Calculated properties

With r²SCAN, we obtain for HgNa2Br2I2 (P1) a directional harmonic mean hole mass ⟨1/m_h*⟩⁻¹ of 1.249 m₀.

With r²SCAN, we obtain for Zn2CdMgO4 (Pmm2) (remark: doubtful) a directional harmonic mean hole mass ⟨1/m_h*⟩⁻¹ of 0.747 m₀.

With rev-vdW-DF2, we obtain for MgBa2S2BrCl (I4mm) (remark: doubtful: the cell isn't fully relaxed) a directional harmonic mean hole mass ⟨1/m_h*⟩⁻¹ of 0.786 m₀ and a ΔE_mix vs. I4/mmm Ba2MgS2Br2 and I4/mmm Ba2MgS2Cl2 of 0.996 meV atom⁻¹.

Calculations on ScYSbAsO8 (I-4m2) with GGA-PBEsol (remark: doubtful) yield a directional harmonic mean hole mass ⟨1/m_h*⟩⁻¹ of 1.693 m₀.

With TASK, we obtain for Mg6SnO8 (Fm-3m) (remark: doubtful) a directional harmonic mean hole mass ⟨1/m_h*⟩⁻¹ of 1.465 m₀.

Calculations on PbSr2 (Fm-3m) with GLLB-SC yield a directional harmonic mean hole mass ⟨1/m_h*⟩⁻¹ of 0.859 m₀.

Calculations on CaBeAsH (P3m1) with PBEsol+D3(BJ) yield a directional harmonic mean hole mass ⟨1/m_h*⟩⁻¹ of 0.325 m₀.

With GGA-PBEsol, we obtain for Al2InLuO6 (P-3m1) a directional harmonic mean hole mass ⟨1/m_h*⟩⁻¹ of 1.763 m₀, a polycrystalline shear modulus in the Voigt-Reuss-Hill approximation of 91.89 GPa, a Young's modulus E in the Hill approximation of 238.1 GPa, a C11 of 290.2 GPa and a C12 of 138.1 GPa.

With r²SCAN, we obtain for CdCu2SiTe3S (Cm) a directional harmonic mean hole mass ⟨1/m_h*⟩⁻¹ of 0.249 m₀, an ω_max(Γ) of the simulation cell of 431.8 1/cm and a ΔE_mix vs. I-42m Cu2CdSiS4 and I-42m Cu2CdSiTe4 of 28.41 meV atom⁻¹.

Calculations on ScCuBe2Te4 (I-42m) with HSE (remark: doubtful) yield a directional harmonic mean hole mass ⟨1/m_h*⟩⁻¹ of 0.692 m₀.

With r²SCAN, we obtain for Cd2Zn2MgTe5 (P1) a directional harmonic mean hole mass ⟨1/m_h*⟩⁻¹ of 0.269 m₀, a polycrystalline shear modulus in the Voigt-Reuss-Hill approximation of 17.47 GPa, a Young's modulus E in the Hill approximation of 46.17 GPa, an ω_max(Γ) of the simulation cell of 248.3 1/cm, a ΔE_mix vs. I-4 MgZn4Te5 and I-4 MgCd4Te5 of 3.063 meV atom⁻¹ and a Poisson's ratio from the Hill-averaged bulk and shear moduli of 0.321.

Calculations on Al4NPAs2 (P-4m2) with r²SCAN yield a directional harmonic mean hole mass ⟨1/m_h*⟩⁻¹ of 0.328 m₀.

With DFT-LDA, we obtain for In3PO7 (R3m) (remark: doubtful) a directional harmonic mean hole mass ⟨1/m_h*⟩⁻¹ of 2.615 m₀.

Calculations on GaSbO4 (P2/c) with GGA-PBEsol (remark: doubtful) yield a directional harmonic mean hole mass ⟨1/m_h*⟩⁻¹ of 4.421 m₀.

With GGA-PBEsol, we obtain for Pb2CdS3 (Immm) a directional harmonic mean hole mass ⟨1/m_h*⟩⁻¹ of 0.240 m₀, a polycrystalline shear modulus in the Voigt-Reuss-Hill approximation of 27.25 GPa, a Young's modulus E in the Hill approximation of 71.73 GPa, a Poisson's ratio from the Hill-averaged bulk and shear moduli of 0.316 and a polycrystalline P-wave velocity of 3.732 km s⁻¹.

Calculations on Cd2BeO3 (Imm2) with GGA-PBEsol (remark: doubtful) yield a directional harmonic mean hole mass ⟨1/m_h*⟩⁻¹ of 0.317 m₀.

With GGA-PBEsol, we obtain for Ca4GeTe5 (I4/mmm) (remark: doubtful) a directional harmonic mean hole mass ⟨1/m_h*⟩⁻¹ of 0.176 m₀.

With MVS, we obtain for GaAl2SbAs2 (Imm2) (remark: doubtful) a directional harmonic mean hole mass ⟨1/m_h*⟩⁻¹ of 0.272 m₀.

Calculations on Sn3HgPb2S6 (C2/m) with HSEsol (remark: doubtful) yield a directional harmonic mean hole mass ⟨1/m_h*⟩⁻¹ of 0.210 m₀.

With GGA-PBEsol, we obtain for RuLiAs2O6 (R3) (remark: not the ground state; doubtful: the gap is so narrow that the bands may be inverted) a directional harmonic mean hole mass ⟨1/m_h*⟩⁻¹ of 5.741 m₀.

With GGA-PBEsol, we obtain for KLi2Sb (Fm-3m) a directional harmonic mean hole mass ⟨1/m_h*⟩⁻¹ of 0.231 m₀, a polycrystalline shear modulus in the Voigt-Reuss-Hill approximation of 17.17 GPa, a Young's modulus E in the Hill approximation of 42.46 GPa, a C11 of 59.15 GPa and a C12 of 10.68 GPa.

With GGA-PBEsol, we obtain for GaSc3AlN5 (R3m) a directional harmonic mean hole mass ⟨1/m_h*⟩⁻¹ of 0.596 m₀, a polycrystalline shear modulus in the Voigt-Reuss-Hill approximation of 144.2 GPa, a Young's modulus E in the Hill approximation of 355.5 GPa, a C11 of 440.5 GPa and a C12 of 127.2 GPa.

With r²SCAN, we obtain for GaZn2LiSe4 (I-42m) a directional harmonic mean hole mass ⟨1/m_h*⟩⁻¹ of 0.416 m₀.

With r²SCAN, we obtain for RbMgSb (P4/nmm) a directional harmonic mean hole mass ⟨1/m_h*⟩⁻¹ of 0.528 m₀.